compound & system & method & ionization potential (IP) [eV] \\
\hline
GeCrTe₃ & substitutional scandium impurity at the chromium site in a sheet, site fraction 1/6 & DFT (PBEsol) & 5.0 \\